Computed values

[r²SCAN] C (carbon) (Fd-3m, No. 227), periodically ordered alloy containing 1 Sn_C per 16 C lattice sites, cell formula C15Sn, SG F-43m, charge 0, tensile axis [111], other σij = 0: transverse strain perpendicular to the loading direction and to [1-10] at 1% tensile strain = -0.2 %, transverse strain perpendicular to the loading direction and to [1-10] at 2.5% tensile strain = -0.6 %, transverse strain perpendicular to the loading direction and to [1-10] at 3.8% tensile strain = -0.9 %, transverse strain perpendicular to the loading direction and to [1-10] at 4.4% tensile strain = -1.0 %, transverse strain perpendicular to the loading direction and to [1-10] at 5% tensile strain = -1.2 %, transverse strain perpendicular to the loading direction and to [1-10] at 5.6% tensile strain = -1.4 %
[r²SCAN] LiTaO3 (lithium tantalate) (R3c, No. 161), LiNbO3-type crystal, [10-1-1] tensile test, cell otherwise free to relax: lateral strain in the [-12-10] direction at 1% elongation = -0.2 %, lateral strain in the [-12-10] direction at 2.5% elongation = -0.5 %, lateral strain in the [-12-10] direction at 5% elongation = -1.0 %, lateral strain in the [-12-10] direction at 6.2% elongation = -1.2 %, lateral strain in the [-12-10] direction at 7.5% elongation = -1.4 %, lateral strain in the [-12-10] direction at 8.8% elongation = -1.6 %
[r²SCAN] NbN (niobium nitride) (Fm-3m, No. 225), [111] tensile deformation with full transverse and shear relaxation (remark: in r2SCAN the structure is unstable, or nearly so, even before it's strained): transverse strain perpendicular to the loading direction and to [1-10] at 60% tensile strain = -9.4 %
[r²SCAN] Ru (ruthenium) (P63/mmc, No. 194), relaxed [2-1-10] tensile loading at a fixed hydrostatic pressure of −2 GPa, stress and strain measured from equilibrium at that pressure: lateral strain in the [0001] direction at 1% elongation = -0.2 %, lateral strain in the [0001] direction at 2.5% elongation = -0.5 %, lateral strain in the [0001] direction at 5% elongation = -1.0 %, lateral strain in the [0001] direction at 7.5% elongation = -1.5 %, lateral strain in the [0001] direction at 10% elongation = -2.1 %, lateral strain in the [0001] direction at 12.5% elongation = -2.9 %
[r²SCAN] RuAl (Pm-3m), in tension along [110], other stresses relaxed (remark: run without spin, though a magnetic state lies lower at the highest stress; past the first instability in r2SCAN): lateral strain in the [001] direction at 17.5% elongation = -3.4 %, lateral strain in the [001] direction at 20% elongation = -3.5 %, lateral strain in the [001] direction at 22.5% elongation = -3.6 %, lateral strain in the [001] direction at 25% elongation = -3.7 %, lateral strain in the [001] direction at 27.5% elongation = -3.9 %, lateral strain in the [001] direction at 30% elongation = -4.0 %
[r²SCAN] CoSi2 (cobalt disilicide) (Fm-3m, No. 225), CaF2 structure, [100] tensile test at a constant negative hydrostatic pressure of magnitude 2 GPa, other stresses relaxed, stress and strain zeroed at that pressure (remark: run without spin, though a magnetic state lies lower at the highest stress; past the first instability in r2SCAN): transverse strain perpendicular to the loading direction and to [010] at 45% tensile strain = -9.0 %, transverse strain perpendicular to the loading direction and to [010] at 47.5% tensile strain = -9.2 %, transverse strain perpendicular to the loading direction and to [010] at 50% tensile strain = -9.4 %, transverse strain perpendicular to the loading direction and to [010] at 52.5% tensile strain = -9.5 %, transverse strain perpendicular to the loading direction and to [010] at 55% tensile strain = -9.7 %, transverse strain perpendicular to the loading direction and to [010] at 57.5% tensile strain = -9.8 %
[r²SCAN] NiSi (Pnma), MnP-type structure, axes b < a < c, in tension along [110], other stresses relaxed: lateral strain in the [001] direction at 1% elongation = -0.3 %, lateral strain in the [001] direction at 2.5% elongation = -0.6 %, lateral strain in the [001] direction at 5% elongation = -1.0 %, lateral strain in the [001] direction at 7.5% elongation = -1.5 %, lateral strain in the [001] direction at 10% elongation = -2.2 %, lateral strain in the [001] direction at 12.5% elongation = -2.9 %
[r²SCAN] AuAl2 (Fm-3m), fluorite-type structure, in tension along [100], other stresses relaxed: transverse strain perpendicular to the loading direction and to [010] at 1% tensile strain = -0.4 %, transverse strain perpendicular to the loading direction and to [010] at 2.5% tensile strain = -1.0 %, transverse strain perpendicular to the loading direction and to [010] at 5% tensile strain = -1.9 %, transverse strain perpendicular to the loading direction and to [010] at 7.5% tensile strain = -2.8 %, transverse strain perpendicular to the loading direction and to [010] at 10% tensile strain = -3.7 %, transverse strain perpendicular to the loading direction and to [010] at 12.5% tensile strain = -4.4 %